{"formula": "tetragonal (P42/nmc) Hf0.5Zr0.5O2 with Be on 9.38% of the cation sites and compensating vacancies on 4.69% of the O sites", "case": "stress-free, one quasi-random Zr15Hf14Be3O61 cell", "xc": "r2SCAN+rVV10", "remark": "not checked against measurements", "shortest edge of the pseudocubic cell [Å]": 5.043, "middle edge of the pseudocubic cell [Å]": 5.056, "longest edge of the pseudocubic cell [Å]": 5.160}
{"formula": "Cu", "sg": "Fm-3m", "case": "Rh on Cu's site at the extrinsic stacking fault on (111)", "xc": "r2SCAN meta-GGA", "Bader charge of Rh (on the site nearest the fault plane) [e]": -0.42, "distance from Rh to its nearest atom (on the site nearest the fault plane) [Å]": 2.555, "Bader charge of Rh (far from the fault) [e]": -0.42, "distance from Rh to its nearest atom (far from the fault) [Å]": 2.556, "relaxation volume (far from the fault) [Å³]": 3.0}
{"formula": "elementary step CH3N(CH2)CHCN(CH3)CH3* + * → CH3N(CH)CHCN(CH3)CH3* + H* on Co(0001)", "xc": "r2SCAN+rVV10//rev-vdW-DF2", "remark": "not checked against measurements", "reaction energy (each species adsorbed separately) [eV]": -0.09}
{"formula": "SiH2Cl2 on clean Si(100)-p(2×2) with buckled dimers", "case": "coverage 0.85 per nm², intact", "xc": "HSE06-D3//r2SCAN+rVV10", "remark": "the same calculation in r2SCAN+rVV10 missed its lab check; at best metastable, as a reacted form is lower in r2SCAN+rVV10", "adsorption energy (negative if bound) [eV]": -0.63}
{"formula": "Ag_6 cluster on monolayer MoS2", "case": "lowest form found, unreacted with the surface", "xc": "r2SCAN+rVV10", "remark": "this method missed its lab check", "binding energy per atom against isolated adatoms (positive if bound) [eV]": 1.11, "energy per atom relative to the bulk metal [eV]": 1.19, "binding energy per atom against free atoms (positive if bound) [eV]": 1.98, "energy to split into adsorbed clusters of 4 and 2 atoms [eV]": 2.22, "energy to split into adsorbed clusters of 3 and 3 atoms [eV]": 2.35}
{"formula": "gas-phase dissociative electron attachment e⁻ + i-C3F7 → C3F6 + F⁻", "case": "parent molecule: heptafluoroisopropyl radical", "xc": "ωB97M-V//ωB97X-D3(BJ)", "remark": "not checked against measurements", "thermochemical threshold energy at 0 K [eV]": -0.50}
{"formula": "bare In0.5Ga0.5As(110)", "case": "etch step HCl(g) → Cl (on 1 Ga) + H (on 1 As) (HCl splitting its H-Cl bond, starting over Ga and As), 1.46 nm² cell", "xc": "rev-vdW-DF2//r2SCAN+rVV10", "remark": "not checked against measurements; the alloy is an ordered stand-in", "adsorption energy before reaction (negative if bound) [eV]": -0.43, "reaction energy (from the separated reactants to the product) [eV]": -0.99, "energy of the same dissociation (from the separated reactants to its lowest product found, which may be bonded otherwise than in the equation) [eV]": -1.16}
{"formula": "amorphous Si3N4 with 4.3 NH2 and 4.3 NH per nm²", "case": "reaction Ru(PhEt)(Et-chd) → Ru(PhEt)* + Et-chd (Ru(PhEt)(Et-chd) = (1-ethyl-1,4-cyclohexadiene)(ethylbenzene)ruthenium), 1.16 nm² cell", "xc": "rev-vdW-DF2//r2SCAN+rVV10", "remark": "r2SCAN+rVV10 missed its lab check on barriers; a lower path may exist; an approximate top, which may be no true saddle; crowded by its periodic images; its edge-sharing tetrahedra may be unusually reactive; one patch of a glass that a learned potential made; the slab has a lower form", "activation barrier (from the adsorbed state) [eV]": 2.38}
{"formula": "bare Ru(0001) surface", "case": "ordered monolayer of the alkyne C14H26 (R-C≡CH → RCC* + ½ H2, R = dodecyl), 4.54 molecules per nm², 2 per cell", "xc": "r2SCAN+rVV10 on rev-vdW-DF2 geometries", "remark": "not checked against measurements", "reaction energy per molecule (from the uncoated surface and the gas, negative if favourable) [eV]": -3.62, "work function of the uncoated surface [eV]": 5.16}
{"formula": "a-In–Ga–Zn–O with cation ratio In:Ga:Zn = 2:1:3", "case": "In atom (neighbours O at 2.08, 2.09, 2.18, 2.20 and 2.31 Å; H at 2.02 Å; nearest metal Zn at 3.00 Å; 2.02 Å from the defect) at interstitial H (charge 0; as H on metal; nearest metals Zn at 1.7 Å, In at 2.0 Å, Zn at 2.8 Å, Zn at 2.9 Å and Zn at 3.0 Å)", "xc": "r2SCAN meta-GGA", "remark": "a learned potential made the glass; the structure isn't a minimum in HSE06; this form is never the stable one in HSE06", "net s spin on the atom (in its PAW sphere) [electrons]": -0.004, "net p spin on the atom (in its PAW sphere) [electrons]": 0.005, "net d spin on the atom (in its PAW sphere) [electrons]": 0.020}
{"formula": "organosilicate glass (SiCOH) with 25% of its bridges as Si-CH2-Si (Si32C16O48H32 model)", "case": "one CH4 molecule, at one cell's lowest site, centred 2.5 Å from the nearest atom of the undisturbed glass, closest contact H to H 2.32 Å, at rest", "xc": "r2SCAN+rVV10", "remark": "the glass is a bond-switching model", "harmonic wavenumber of the guest with the glass held still (13th highest mode) [cm-1]": 120, "harmonic wavenumber of the guest with the glass held still (14th highest mode) [cm-1]": 100}
{"formula": "C54 titanium disilicide", "case": "diffusion of the Pt_{Ti}-Va_{Ti} complex, path: the lowest for long-range travel along one line", "xc": "DFT (PBEsol)", "remark": "not checked against measurements", "migration barrier [eV]": 4.42}